Simulation summary

Formula  Space group  System  Method  Remark  Result
BaSrC₄  P1̄, No. 2  -  optB88-vdW  doubtful: it includes the strain energy of another functional's geometry  formation energy -0.2 eV per atom
Pd₂AuCu₂  C2/m, No. 12  -  PET-OMat-S (machine-learned potential)  -  formation energy -0.1 eV per atom
CaLaPdZn  F-43m  on the lattice of CaLaPdAu  DFT (PBEsol)  -  calculated band gap 0.0 eV
Zr₂TaNbGe₂  Immm, No. 71  -  optB88-vdW  -  formation energy -0.7 eV per atom
CoAlCu  I4mm, No. 107  -  MACE-MPA-0 (machine-learned potential)  -  bulk modulus 151 GPa
Na₄H₂O₂BrCl  Pm, No. 6  under uniaxial strain of -3% in the [010] direction  DFT (PBEsol)  without LO-TO splitting  highest zone-center phonon 3613 cm⁻¹
Ba₂IrZnO₆  Fm3̄m, No. 225  -  LDA (VWN)  not the ground state  magnetic moment 0.2 μB per atom
Pt2Mo-type MoNi₂  Immm, No. 71  -  DFT (PBEsol)  -  density of states within about 0.2 eV of the Fermi level 0.716 states/eV per atom; mean Fermi velocity 3.846 10⁵ m/s; shear modulus (Hill average) 105.3 GPa; Young's modulus (Hill average) 278.2 GPa; Poisson's ratio (Hill average) 0.321; longitudinal speed of sound in a polycrystal 6.343 km/s
CdHg₂ZnS₄  R3m, No. 160  -  r2SCAN meta-GGA  doubtful  mean lattice thermal conductivity at 300 K 1.159 W/(m K); lattice thermal conductivity across the c axis at 300 K 1.352 W/(m K); lattice thermal conductivity along the c axis at 300 K 0.771 W/(m K); mean lattice thermal conductivity at 300 K with a single isotope of each element 1.170 W/(m K)
LiLuAg  P-62m  -  HSE06 hybrid DFT  -  density of states within about 0.4 eV of the Fermi level 0.600 states/eV per atom; highest zone-centre vibration of the computed cell 360.3 cm⁻¹
Zr₆Nb  R3̄, No. 148  -  DFT (PBEsol)  -  density of states within about 0.2 eV of the Fermi level 1.358 states/eV per atom; shear modulus (Hill average) 13.77 GPa; Young's modulus (Hill average) 39.48 GPa; elastic constant C11 132.3 GPa; elastic constant C12 93.95 GPa; elastic constant C13 73.50 GPa
MgCdZn₂  I4/mmm, No. 139  at the lattice parameters of MgAuZn₂  PET-MAD-S 1.6 (machine-learned potential)  without LO-TO splitting  highest zone-center phonon 280 cm⁻¹